With r2SCAN, we obtain for ordered Sr$_{0.5}$Ca$_{0.5}$Mg$_3$ (P4/mmm) a crystallographic density D$_x$ of 2.097 g cm⁻³, a mean nearest-neighbour (NN) spacing of 3.256 Å, a lattice parameter a of 5.342 Å, a lattice constant c of 7.591 Å and a mean interatomic distance between magnesium and its 6 nearest neighbouring atoms of 3.268 Å.